DFT results

Mg4Si3GeN8 in P1 by r2SCAN meta-GGA → lowest q = 0 optical phonon frequency ν_opt (minus sign if imaginary) 197.6 cm⁻¹, one-third of the trace of the high-frequency dielectric tensor 4.207, zero-frequency electronic refractive index (directional average) 2.051
Ag2CdHfSe2Te2 in Fmm2 by PET-OMAD-S (machine-learned potential) → lowest q = 0 optical phonon frequency ν_opt (minus sign if imaginary) 25.61 cm⁻¹
Ba5SrTe2Se4 in C2/m by GGA-PBEsol → lowest q = 0 optical phonon frequency ν_opt (minus sign if imaginary) 49.05 cm⁻¹, one-third of the trace of the high-frequency dielectric tensor 5.841, zero-frequency electronic refractive index (directional average) 2.417
cupric selenite in P1̄, #2, under 8 GPa by CHGNet 0.3.0+D3(BJ) (machine-learned potential) (remark: not the ground state) → lowest q = 0 optical phonon frequency ν_opt (minus sign if imaginary) 67.25 cm⁻¹